At the harmonic transition-state theory on r²SCAN+rVV10//rev-vdW-DF2 level, the reaction Al(CH3)3* + IrF6* → Al(CH3)3F* + IrF5* on Al/Ir-terminated IrAl(110) (remark: the same calculation in rev-vdW-DF2 missed its lab check on barriers; a bond is so stretched that an adsorbate may be little more than its pieces; the surface itself rearranges; the barrier may be far too high, as the path may not begin at the reactant's lowest pose; only an estimate, as no saddle converged) shows a log10 of the forward rate constant in site⁻¹ s⁻¹ at 200 °C and unit coverages of 7.2, a log10 of the forward rate constant in site⁻¹ s⁻¹ at 300 °C and unit coverages of 7.9 and a log10 of the forward rate constant in site⁻¹ s⁻¹ at 400 °C and unit coverages of 8.4.
At the harmonic transition-state theory on rev-vdW-DF2 level, dissociation of adsorbed AlF2I into adsorbed AlFI and an adsorbed F atom on Al-terminated γ-TiAl(110) (remark: this method missed its lab check on barriers) shows a log10 k_f(200 °C) in s⁻¹ of 6.4, a log10 k_f(300 °C) in s⁻¹ of 7.6, a log10 k_f(400 °C) in s⁻¹ of 8.4, a log10 of the reverse reaction rate per site in s⁻¹ at unit coverages and 300 °C of 10.8 and a base-10 logarithm of the reactive sticking coefficient at 300 °C of 0.0.
At the harmonic transition-state theory on RPBE//rev-vdW-DF2 level, Mo(CO)2* dissociation into Mo(CO)* and CO* on Mo(321) (remark: the saddle has no imaginary mode on a rigid slab) shows a log10 k_f(200 °C) in s⁻¹ of 6.2, a log10 k_f(300 °C) in s⁻¹ of 7.3, a log10 k_f(400 °C) in s⁻¹ of 8.1 and a log10 of the reverse reaction rate per site in s⁻¹ at unit coverages and 300 °C of 9.8.
According to harmonic transition-state theory on optB88-vdW//rev-vdW-DF2, *MoOI2 → *MoOI + *I on Mo3Si(110) (Si-terminated) (remark: the same calculation in rev-vdW-DF2 missed its lab check on barriers) has a log10 k_f(200 °C) in s⁻¹ of 9.8, a log10 k_f(300 °C) in s⁻¹ of 10.3, a log10 k_f(400 °C) in s⁻¹ of 10.6 and a log10 of the reverse reaction rate per site in s⁻¹ at unit coverages and 300 °C of 12.1.
At the harmonic transition-state theory on optB88-vdW//rev-vdW-DF2 level, the dissociation of adsorbed CH2CHCH into adsorbed CH2CHC and H on Ru(0001) (remark: the same calculation in rev-vdW-DF2 missed its lab check on barriers) shows a log10 k_f(200 °C) in s⁻¹ of 11.1, a log10 k_f(300 °C) in s⁻¹ of 11.5, a log10 k_f(400 °C) in s⁻¹ of 11.8 and a log10 of the reverse reaction rate per site in s⁻¹ at unit coverages and 300 °C of 8.0.
According to harmonic transition-state theory on optB88-vdW//rev-vdW-DF2, the elementary step CHNH2* + * → CHNH* + H* on C54-TiSi2(111) with Si termination (remark: the same calculation in rev-vdW-DF2 missed its lab check on barriers) has a log10 k_f(200 °C) in s⁻¹ of 3.3, a log10 k_f(300 °C) in s⁻¹ of 5.0, a log10 k_f(400 °C) in s⁻¹ of 6.1 and a log10 of the reverse reaction rate per site in s⁻¹ at unit coverages and 300 °C of -0.1.
According to harmonic transition-state theory on RPBE//rev-vdW-DF2, the step Al(N(CH3)2)Br2* → AlBr2* + N(CH3)2* on the Al/Sc-terminated Al3Sc(111) surface has a log10 k_f(200 °C) in s⁻¹ of 4.8, a log10 k_f(300 °C) in s⁻¹ of 6.3, a log10 k_f(400 °C) in s⁻¹ of 7.4, a log10 of the reverse reaction rate per site in s⁻¹ at unit coverages and 300 °C of 7.0 and a base-10 logarithm of the reactive sticking coefficient at 300 °C of -5.6.
According to harmonic transition-state theory on optB88-vdW//rev-vdW-DF2, the dissociation of adsorbed CH3CH2CH2CH into adsorbed CH3CH2CH2C and H on Ir(111) (remark: the same calculation in rev-vdW-DF2 missed its lab check on barriers; the saddle is mainly another motion than the bond's breaking) has a log10 k_f(200 °C) in s⁻¹ of 11.4, a log10 k_f(300 °C) in s⁻¹ of 11.6, a log10 k_f(400 °C) in s⁻¹ of 11.8 and a log10 of the reverse reaction rate per site in s⁻¹ at unit coverages and 300 °C of 3.4.
According to harmonic transition-state theory on r²SCAN+rVV10//rev-vdW-DF2, the reaction C2H6* → 2 CH3* on Si-terminated MnP-type RhSi(011) (axes b < a < c) (remark: the same calculation in rev-vdW-DF2 missed its lab check on barriers) has a log10 k_f(200 °C) in s⁻¹ of -10.0, a log10 k_f(300 °C) in s⁻¹ of -6.0, a log10 k_f(400 °C) in s⁻¹ of -3.1, a log10 of the reverse reaction rate per site in s⁻¹ at unit coverages and 300 °C of -14.5 and a base-10 logarithm of the reactive sticking coefficient at 300 °C of -17.5.
At the harmonic transition-state theory on rev-vdW-DF2 level, the reaction Ru(tmm)(CO)2* → Ru(tmm)(CO)* + CO* on Al-terminated RuAl(100) (tmm: trimethylenemethane) (remark: this method missed its lab check on barriers; a bond is so stretched that an adsorbate may be little more than its pieces; the barrier may be far too high, as the path may not begin at the reactant's lowest pose) shows a log10 k_f(200 °C) in s⁻¹ of -3.1, a log10 k_f(300 °C) in s⁻¹ of -0.4 and a log10 k_f(400 °C) in s⁻¹ of 1.4.
At the harmonic transition-state theory on optB88-vdW//rev-vdW-DF2 level, the reaction CNC(CH3)NC* → CNC(CH2)NC* + H* on Rh(111) precovered with 9.9 O per nm² (1.01 nm² cell) (remark: the same calculation in rev-vdW-DF2 missed its lab check on clean surfaces' barriers; the layer rearranges into a higher form than its reference, and a lower one may exist; the search may have missed a lower arrangement of the layer) shows a log10 k_f(200 °C) in s⁻¹ of -10.8, a log10 k_f(300 °C) in s⁻¹ of -6.8, a log10 k_f(400 °C) in s⁻¹ of -4.0 and a log10 of the reverse reaction rate per site in s⁻¹ at unit coverages and 300 °C of 2.3.
At the harmonic transition-state theory on rev-vdW-DF2 level, the reaction Mo(N(CH3)2)3(NH)* → Mo(HN(CH3)2)(N(CH3)2)2N* on Mo/N-terminated β-Mo2N(001) (remark: this method missed its lab check on barriers) shows a log10 k_f(200 °C) in s⁻¹ of -1.3, a log10 k_f(300 °C) in s⁻¹ of 1.2, a log10 k_f(400 °C) in s⁻¹ of 2.9 and a log10(k_−1/s⁻¹), reverse step, T = 300 °C of 2.9.
According to harmonic transition-state theory on RPBE//rev-vdW-DF2, *CH3N(CH3)CH2CHN(CH3)CH3 + *O → *CH3N(CH3)CHCHN(CH3)CH3 + *OH on Co(0001) has a log10 of the forward rate constant in site⁻¹ s⁻¹ at 200 °C and unit coverages of 0.7, a log10 of the forward rate constant in site⁻¹ s⁻¹ at 300 °C and unit coverages of 2.9, a log10 of the forward rate constant in site⁻¹ s⁻¹ at 400 °C and unit coverages of 4.5 and a log10 of the reverse reaction rate per site in s⁻¹ at unit coverages and 300 °C of 3.6.
At the harmonic transition-state theory on r²SCAN+rVV10//rev-vdW-DF2 level, CH3(a) → CH2(a) + H(a) on the Al-terminated (001) face of θ-CuAl2 (remark: the same calculation in rev-vdW-DF2 missed its lab check on barriers) shows a log10 k_f(200 °C) in s⁻¹ of -1.6, a log10 k_f(300 °C) in s⁻¹ of 0.7, a log10 k_f(400 °C) in s⁻¹ of 2.4 and a log10 of the reverse reaction rate per site in s⁻¹ at unit coverages and 300 °C of -0.4.
At the harmonic transition-state theory on r²SCAN+rVV10//rev-vdW-DF2 level, the reaction CH2CHCHC* → CHCHCHC* + H* on Si-terminated ZrSi2(021) (axes c < a < b) (remark: the same calculation in rev-vdW-DF2 missed its lab check on barriers) shows a log10 k_f(200 °C) in s⁻¹ of 1.0, a log10 k_f(300 °C) in s⁻¹ of 3.1, a log10 k_f(400 °C) in s⁻¹ of 4.5 and a log10 of the reverse reaction rate per site in s⁻¹ at unit coverages and 300 °C of 3.1.
At the harmonic transition-state theory on optB88-vdW//rev-vdW-DF2 level, the reaction BN(C(CH3)(NCH(CH3)2))(CH(CH3)2)* → iPr-amd* + B* on Cu(111) (iPr-amd: N,N'-diisopropylacetamidinate) (remark: the same calculation in rev-vdW-DF2 missed its lab check on barriers) shows a log10 k_f(200 °C) in s⁻¹ of -10.3, a log10 k_f(300 °C) in s⁻¹ of -6.3, a log10 k_f(400 °C) in s⁻¹ of -3.6 and a log10 of the reverse reaction rate per site in s⁻¹ at unit coverages and 300 °C of 11.0.